Calculated properties

GeSi2N4 (#9), -1% biaxial strain in the (010) plane
functional: PBE
elastic strain energy: 3.498 meV/atom
⟨σ_∥⟩ (tension positive): -4.928 GPa

Li8SiGeO8 (Amm2), -1.6% uniaxial strain along [010]
functional: PET-OMAD-S (machine-learned potential)
elastic strain energy: 1.088 meV/atom
uniaxial stress (+ tensile, − compressive): -2.323 GPa

HfMn3Fe3Ge6 (#3), +2% uniaxial strain along [100], other dimensions held
functional: PET-OMat-S (machine-learned potential)
elastic strain energy: 4.309 meV/atom
uniaxial stress (+ tensile, − compressive): 4.922 GPa

NaCuO (I4/mmm), +3% uniaxial strain along [100]
functional: PBE
elastic strain energy: 2.507 meV/atom
uniaxial stress (+ tensile, − compressive): 1.780 GPa